Calculated properties

LDA run on HfTiS4 [P2/m], sheet, 2 layers (remark: doubtful: the gap is so narrow that the bands may be inverted) finished: hole eff. mass (directional harmonic avg.) = 0.181 m₀
HSE06@PBE run on trigonal ordered CaZnS1.5Se0.5 [P3m1] finished: calculated E_g^dir = 2.492 eV
PBEsol run on TaAsP, (100)-oriented slab, ~12 Å thick, indexed on the ordered crystal's axes finished: workfunction = 4.7 eV
PBEsol run on Mg2CdC3N6 [C2/m] finished: cell volume per atom = 12 A^3/atom